Crystal & Symmetry & Case & experiment & Method & Remark & Result \\
\hline
HfVAl & P4/nmm & - & - & PET-OMat-S (machine-learned potential) & - & frequency of the lowest Γ-point optical mode (negative values denote imaginary frequencies) 89.54 cm-1 \\
L12 MnPt$_3$ & Pm$\bar{3}$m & - & ordered moment = 3.6 μB (for Mn) & r2SCAN+rVV10 & - & DOS within ~0.2 eV of E$_F$ 0.688 states/eV per atom; average v$_F$ 4.858 10⁵ m/s; electron spin polarization in an energy window around E$_F$ 22.77 %; largest local magnetic moment (spin contribution) 4.114 μB \\
SrBiBS$_4$ & C2/m & +2.4% biaxial strain in the (100) plane, other dimensions held & - & r²SCAN & without LO-TO splitting & highest phonon wavenumber at q = 0 (without LO–TO splitting) 891 cm-1 \\
BeMgSn$_2$As$_4$ & I$\bar{4}$2m & - & - & PET-OMat-S+D3(BJ) (machine-learned potential) & - & frequency of the lowest Γ-point optical mode (negative values denote imaginary frequencies) 68.27 cm-1 \\
In$_2$GaSb$_3$ & P3m1 & - & - & DFT-LDA & - & E$_{form}$ -0.1 eV/atom \\
Nb$_3$MoSi$_2$Ge$_2$ & Pmm2 & - & - & PET-OMAD-S (machine-learned potential) & doubtful: it relaxed to a cell whose proportions differ from the given one's by over 8% & frequency of the lowest Γ-point optical mode (negative values denote imaginary frequencies) 62.11 cm-1 \\
NbNiCuAl & P$\bar{6}$m2 & - & - & r²SCAN & - & volumetric mass density 7.294 g/cc; average nearest-neighbor distance ⟨d$_{NN}$⟩ 2.476 Å; unit-cell edge length a 4.073 Å; cell length c 7.673 Å; d$_{avg}$ (Nb site to first-shell neighbours) 2.743 Å \\
Ti6InGaN2 & Fm-3m & - & - & GGA-PBEsol & - & polycrystalline shear wave velocity 2.245 km/s; Debye temperature from elastic constants 315.6 K \\